BKNa$_2$O$_3$ in Pmmn, No. 59
functional: r²SCAN + SOC
spin splitting of the valence band: 0.00 meV
linear-in-k valence-band spin-splitting parameter: 0.00 eV Å
SOC-induced conduction-band spin splitting: 0.00 meV
spin-splitting parameter α of the conduction band: 0.00 eV Å

Al$_2$GaGe$_2$RuSc$_3$ in Amm2, No. 38
functional: r2SCAN
wavelength at the reflectance minimum: 550 nm
minimum reflectance of the dip: 45 %

C$_3$Hf$_4$Zn in P6$_3$/mmc, No. 194
functional: r2SCAN
Hf 5d orbital occupancy per atom: 2.9
Zn 3d orbital occupancy per atom: 9.9
centre of gravity of the occupied Zn 3d states with respect to the Fermi energy: -6.82 eV
C 2p orbital occupancy per atom: 3.4
centre of gravity of the occupied C 2p states with respect to the Fermi energy: -3.26 eV

CuNi$_2$O$_8$P$_2$ in P2$_1$/c, No. 14
functional: r²SCAN+U
magnetic moment: 0.23 μB per atom

Au$_4$Ca$_3$Cu$_2$ in C2/m, No. 12
functional: r2SCAN
N(E$_F$) including spin-orbit coupling: 0.34 per eV per atom

BaZn3 in Pmmn
functional: r2SCAN
Ba 5p orbital occupancy per atom: 6.0
centre of gravity of the occupied Ba 5p states with respect to the Fermi energy: -14.11 eV
Zn 3d orbital occupancy per atom: 10
centre of gravity of the occupied Zn 3d states with respect to the Fermi energy: -7.47 eV

Ce$_2$P$_6$Sr$_3$Zr in C2/m, No. 12
functional: r²SCAN+rVV10
theoretical energy band gap: 0.61 eV

MoPdPt in Pnma
functional: r2SCAN
Pd NQCC (absolute value): 51.9 MHz
position of the highest-frequency peak in the palladium NQR spectrum: 15.4 MHz